DFT results

Q: What does Stillinger-Weber (force field) give for CdHgSTe (space group Pmm2, no. 25)?
A: The volume is 29 Å³/atom.

Q: What does r2SCAN give for TaMoN2 (space group P-6m2)?
A: The volume is 10 Å³/atom.

Task: estimate the PET-OMat-S (machine-learned potential) result for CsRbAu2Te2 (space group Pmm2) (1 + 1 superlattice) (remark: doubtful: it relaxed to a cell whose proportions differ from the given one's by over 8%).
Answer: volume 42 Å³/atom

Q: What does PBEsol give for chalcopyrite As2GeMg?
A: The volume is 25 Å³/atom.

Task: estimate the LDA result for Cu2TaNbO6 (space group R-3) (1 + 1 superlattice).
Answer: volume 11 Å³/atom

Task: estimate the EAM (force field) result for TaWZr (space group Imma, no. 74).
Answer: volume 20 Å³/atom

Q: What does SevenNet-0 (machine-learned potential) give for C2Co3Ni3Zn2 (space group R-3m, no. 166) (2/2 SL)?
A: The volume is 11 Å³/atom.

Q: What does PBEsol+D3(BJ) give for AlO3Sb (space group Pm-3m, no. 221)?
A: The volume is 10 Å³/atom.